Simulation summary

r²SCAN run on LaPd₂Al₈ (C2/m, monoclinic) finished: width of the photon-energy range with hyperbolic dispersion = 0.00 eV, mean imaginary part of the interband dielectric function from 800 to 2500 nm = 45
r²SCAN+rVV10 run on BaTe₃ (Pmma, orthorhombic) finished: width of the photon-energy range with hyperbolic dispersion = 0.97 eV, mean imaginary part of the interband dielectric function from 800 to 2500 nm = 22